formula & theory & remark & ΔrE for separately adsorbed species [eV] \\
\hline
reaction Ta((CH3)3CN)(N(CH3)2)3* → Ta(N(CH3)2)3* + (CH3)3CN* on Al-terminated Al3Ta(110) & RPBE//rev-vdW-DF2 & this method puts whole depositions too far uphill & -0.31 \\
the reaction CH3CHC(O)CHC* + O* → CH2CHC(O)CHC* + OH* on Ru(0001) & RPBE//rev-vdW-DF2 & not checked against measurements & 0.42 \\